Crystal & Symmetry & System & Method & Remark & Calculated energy gap [eV] \\
\hline
LuDyO3 & #206 & randomly substituted solid solution & hybrid DFT (HSE06) & 4f levels left out & 5.40 \\